Simulation summary

1. Ir6GeP2 (space group I4/mmm): r²SCAN, for the best-conducting or the mean polarisation ħω_p of the lowest plasmon (most conductive polarisation or polarisation average) 22.58 eV
2. Ti2Nb3Tc (space group P4/mmm): r²SCAN formation energy from the elements -0.15 eV/atom
3. PbBi2Ta2O9 (space group I4/mmm): r²SCAN conduction-band effective mass 0.49 mₑ
4. LiCaCd (space group Imma), wavelength: 633, thickness: 10: PBEsol, for the best-conducting or the mean polarisation ħω_p of the lowest plasmon (most conductive polarisation or polarisation average) 9.26 eV